DFT results

The (010) face of Y3Ru2Ge4 [C2/m, No. 12] (t_film = 6.4 Å) was studied in DFT (PBEsol), where its γ_surf equals 1.65 J m⁻².
Within N12, Fe4CoGa [P4/mmm, No. 123] (remark: doubtful: it includes the strain energy of another functional's geometry) is found to have a formation energy of -0.07 eV/atom.
A neutral vacancy on the tungsten sublattice (V_W) (next to 6 Se) in TaWSSe3 [P3m1, No. 156] (36-atom cell, chemical potentials of the pure elements) was studied in rVV10, where its formation enthalpy equals 4.22 eV.
Within MS1, an isolated sheet of WMoTe4 [Cmm2, No. 35] (3 layers thick) is found to have an electron affinity of 3.80 eV.
Within r²SCAN+SOC, the (110) surface of ZrAg5 [P4/mmm] (8.3 Å film) is found to have a DOS within ~0.2 eV of E_F of 0.573 states/eV per atom.
Within DFT (r2SCAN), YMoN3 [C2/c] is found to have an E_onset (α = 10 μm⁻¹) of 2.644 eV, a reflectance at 589 nm of 27.59 %, a real part of the complex refractive index at 589 nm of 3.213, a k (589 nm) of 0.000, a real part of the complex refractive index at 193 nm of 2.147 and a k (193 nm) of 1.638.
Within HSEsol, the (001) face of Ge3Si [P21/m, No. 11] (13.0 Å thick hydrogen-passivated film) is found to have a theoretical minimum direct energy gap of 1.116 eV.
Within vdW-DF2, a film with its surfaces parallel to the (001) planes of MoIr2 (~11 Å thick ({0001} of the parent hexagonal lattice)) is found to have a work function φ of 4.68 eV.